CoNi4Ag3 [P4mm] was studied in LDA, where its magnetic moment equals 0.46 μB/atom.

MnSiN2 [R-3m] (at the lattice parameters of MnCN2) was studied in GGA-PBEsol, where its magnetic moment equals 0.00 μB/atom.

Cr2SSe2 [R-3m] was studied in r2SCAN+rVV10, where its magnetic moment equals 1.20 μB/atom.

Within r²SCAN, D019 Fe3Ga (++− spin pattern) is found to have a magnetic moment of 0.56 μB/atom.

NpBr4 [I4_1/amd] was studied in HSE, where its magnetic moment equals 0.60 μB/atom.

V3S3Se2Te [P3m1] was studied in rev-vdW-DF2, where its magnetic moment equals 0.25 μB/atom.

Within revPBE0, GdInS2 [R-3m] is found to have a magnetic moment of 1.75 μB/atom.

Within HSE, Gd2Ni2In [P4/mbm] is found to have a magnetic moment of 2.86 μB/atom.

Within r²SCAN, Ru2Co2Cu [I4mm] is found to have a magnetic moment of 0.82 μB/atom.

As measured, BiFeO3 (perovskite) has a saturation moment per atom of 0.01 μB (in a saturating field, 5 K, weak ferromagnetism of canted antiferromagnet, epitaxial film, SQUID magnetometry). rhombohedral BiFeO3 [R3c] (+4.5% shear strain between [1-100] and [0001]) was studied in GGA-PBEsol, where its magnetic moment equals 0.00 μB/atom.

MnTe2 [R-3m] was studied in SCAN+rVV10, where its magnetic moment equals 1.04 μB/atom.

Within LDA, Sr2Rh2Co [Immm] is found to have a magnetic moment of 0.38 μB/atom.